{"formula": "BaSrHfTiO6", "sg": "#47", "xc": "MACE-MPA-0+D3(BJ) (machine-learned potential)", "volume [Å³ per atom]": 13.4}
{"formula": "gallium scandium aluminum nitride (GaSc2AlN4)", "sg": "#10", "xc": "PBEsol", "hole mass (harmonic mean over directions) [m_e]": 0.582}